Na2Be3O4 (R32)
functional: DFT-r2SCAN
remark: without LO-TO splitting
highest optical phonon frequency at Γ: 1028 cm-1

cubic perovskite CsSrF3
functional: DFT-r2SCAN
remark: without LO-TO splitting
highest optical phonon frequency at Γ: 355 cm-1